Computed values

Task: estimate the DFT-r2SCAN result for SrGaAlS4(100) (space group P4/nbm, tetragonal) (11.0 Å film).
Answer: CBM depth below vacuum 3.38 eV

Q: What does DFT-HSE06 give for BaMgPt2Al(100) (space group I-4m2, tetragonal) (8.6 Å film)?
A: The theoretical E_gap is 0.00 eV.

Task: estimate the DFT-HSE06 result for Si substituting for As (5-fold site) in La2Pd4GeAs3 (space group C222) (1 in 9).
Answer: D(E) averaged from about 0.4 eV below to about 0.4 eV above EF 0.334 states/eV per atom

Q: What does optPBE-vdW give for N replacing Se (next to 2 Ti and 1 Zr) in ordered Zr0.5Ti0.5Se2 (space group P2/m, monoclinic) (1 in 16)?
A: The D(E) averaged from about 0.4 eV below to about 0.4 eV above EF is 0.237 states/eV per atom.

Task: estimate the HISS result for ScNb2B4 (space group Immm, orthorhombic).
Answer: theoretical E_gap 0.00 eV

Q: What does TM give for the (010) surface of Sc6SiSe5 (space group C2/m) (17.2 Å film) (remark: doubtful: it includes the strain energy of another functional's geometry)?
A: The surface energy σ is 1.01 J m⁻².

Q: What does DFT-HSE06 give for BaGeAs2(110) (space group I-42d, tetragonal) (10.5 Å film)?
A: The average nearest-neighbor distance is 2.594 angstrom, the z_max − z_min of the slab's atomic positions is 9.256 angstrom and the shortest nearest-neighbor distance is 2.279 angstrom.

Q: What does DFT-HSE06 give for dibarium silicide(010) (space group Pnma, orthorhombic) (13.2 Å film)?
A: The theoretical E_gap is 0.35 eV.

Task: estimate the HLE17 result for a neutral vacant Y site (site 2 of 2) in Y2ScInN4 (space group C2/m, monoclinic) (32-atom cell).
Answer: net magnetic moment of the simulation cell (spin only) 3.003 μB and largest local magnetic moment (spin contribution) 0.455 μB

Q: What does DFT-r2SCAN give for a (110) film of WIr2Ga (about 10 Å thick, with In for the outermost Ga)?
A: The D(E) averaged from about 0.2 eV below to about 0.2 eV above EF is 0.590 states/eV per atom.

Q: What does BLYP give for BaPdSbO6(11-20) (space group P312, trigonal) (5.3 Å film)?
A: The WF is 6.45 eV.

Task: estimate the BEEF-vdW result for Cd replacing Al in TiCu2Al (space group Fm-3m, cubic) (1 in 8).
Answer: substitutional energy 1.00 eV

Task: estimate the DFT-PBEsol result for Cs2SnBrI3(100) (space group Immm, orthorhombic) (14.4 Å film) (remark: doubtful: the k-mesh, or the interpolation on it, may be too coarse).
Answer: surface energy σ 0.07 J m⁻²

Task: estimate the DFT-HSE06 result for S replacing Se (4-fold site) in barium triselenide (space group Cmcm, orthorhombic) (4.17% S).
Answer: lattice constant a 8.506 angstrom, unit-cell parameter b 10.83 angstrom, unit-cell parameter c 5.979 angstrom, average distance from the dopant site to its 2 nearest neighbors 2.225 angstrom and volume change per atom -0.151 %

Task: estimate the DFT-r2SCAN result for P replacing Se (site 5 of 5) in Hg6SSe5 (space group P1, triclinic) (1 in 10).
Answer: theoretical E_gap (HOMO-LUMO) 0.000 eV

Q: What does DFT-r2SCAN give for Sr4Au5Ge3 (space group Cm, monoclinic)?
A: The lattice constant a is 11.16 angstrom, the unit-cell parameter b is 4.642 angstrom and the unit-cell parameter c is 11.16 angstrom.